CsHf2N3 [P6_3/mmc, No. 194] / r²SCAN / mass density 9.65 g cm⁻³ / decomposition energy ΔEd (compound minus competing phases) 3 meV/atom / cohesive energy Ec 6.10 eV/atom
Ti3CN [P3_112, No. 151] / r²SCAN / mass density 4.82 g cm⁻³ / decomposition energy ΔEd (compound minus competing phases) -1 meV/atom / Fermi-level density of states 0.35 per eV per atom
Bi8Ti16O43 [P1, No. 1] / r²SCAN / mass density 6.20 g cm⁻³ / decomposition energy ΔEd (compound minus competing phases) 21 meV/atom / cohesive energy Ec 5.94 eV/atom
Ti3Rh2Au2 [I4/mmm, No. 139] / r²SCAN / mass density 11.14 g cm⁻³ / decomposition energy ΔEd (compound minus competing phases) 54 meV/atom / cohesive energy Ec 5.16 eV/atom / Fermi-level density of states 0.63 per eV per atom
half-Heusler LiZnAs / r²SCAN / mass density 4.75 g cm⁻³ / decomposition energy ΔEd (compound minus competing phases) -124 meV/atom / cohesive energy Ec 2.59 eV/atom; vs measured: density 4.58 g/cm³ (zincblende)
Hf7Pd35Te12 [I4/mmm, No. 139] / r²SCAN / mass density 10.19 g cm⁻³ / decomposition energy ΔEd (compound minus competing phases) 15 meV/atom / cohesive energy Ec 4.63 eV/atom / Fermi-level density of states 0.34 per eV per atom
Y2Ir [Pnnm, No. 58] / r²SCAN / mass density 7.13 g cm⁻³ / decomposition energy ΔEd (compound minus competing phases) 85 meV/atom / cohesive energy Ec 5.80 eV/atom / Fermi-level density of states 0.58 per eV per atom
NbW2Mo2As4 [P4/m, No. 83] / r2SCAN+rVV10 / mass density 10.28 g cm⁻³ / decomposition energy ΔEd (compound minus competing phases) 64 meV/atom / cohesive energy Ec 5.61 eV/atom / Fermi-level density of states 0.29 per eV per atom
ordered Ca2Sb0.5As0.5 [I4mm, No. 107] / r2SCAN+rVV10 / mass density 3.42 g cm⁻³ / decomposition energy ΔEd (compound minus competing phases) 44 meV/atom / cohesive energy Ec 3.55 eV/atom
Li3TeF [Pm-3m, No. 221] / r2SCAN+rVV10 / mass density 3.81 g cm⁻³ / decomposition energy ΔEd (compound minus competing phases) 69 meV/atom / cohesive energy Ec 3.57 eV/atom
ordered K0.5Na0.5Sr2Si2PN6 [P2_1, No. 4] / GGA-PBEsol / mass density 3.85 g cm⁻³ / decomposition energy ΔEd (compound minus competing phases) 40 meV/atom
NbMn6FeAs2 [P4mm] / r²SCAN / mass density 7.18 g cm⁻³ / decomposition energy ΔEd (compound minus competing phases) 57 meV/atom / cohesive energy Ec 3.83 eV/atom / Fermi-level density of states 0.57 per eV per atom